AlN6Sc5 (space group C2/m, #12) by PET-MAD-S 1.6+D3(BJ) (machine-learned potential) (remark: without LO-TO splitting) -> top zone-centre optical mode 697 1/cm
Ge2SiSn3 (space group P3m1, #156) by GGA-PBEsol (remark: without LO-TO splitting) -> top zone-centre optical mode 322 1/cm
2H graphite (C), sheet, 2L by DFT-LDA (remark: without LO-TO splitting) -> top zone-centre optical mode 1616 1/cm
Ni5Pt (space group C2/m, #12) by SevenNet-l3i5 (machine-learned potential) (remark: without LO-TO splitting) -> top zone-centre optical mode 276 1/cm
SbNbSe4 (space group P2/m) by PBE+D3(BJ) (remark: without LO-TO splitting) -> top zone-centre optical mode 245 1/cm
Cu6Zn (space group R-3m, #166) by PET-MAD-S 1.6 (machine-learned potential) (remark: without LO-TO splitting) -> top zone-centre optical mode 248 1/cm
AsInPt2 (space group Pmn2_1, #31) by MACE-MPA-0 (machine-learned potential) (remark: without LO-TO splitting) -> top zone-centre optical mode 206 1/cm
S4SnZr (space group P2/m, #10) by MACE-MPA-0+D3(BJ) (machine-learned potential) (remark: without LO-TO splitting) -> top zone-centre optical mode 323 1/cm
AlAsGa2P2 (space group Cm, #8) by PET-MAD-S 1.6 (machine-learned potential) (remark: without LO-TO splitting) -> top zone-centre optical mode 424 1/cm
WMoS2Te2 (space group Cm) by PET-OMAD-S+D3(BJ) (machine-learned potential) (remark: without LO-TO splitting) -> top zone-centre optical mode 409 1/cm
Cd5S4Te (space group R3m) by GGA-PBEsol (remark: without LO-TO splitting) -> top zone-centre optical mode 292 1/cm
CHf5N4 (space group I4/m, #87) by GGA-PBE (remark: without LO-TO splitting) -> top zone-centre optical mode 605 1/cm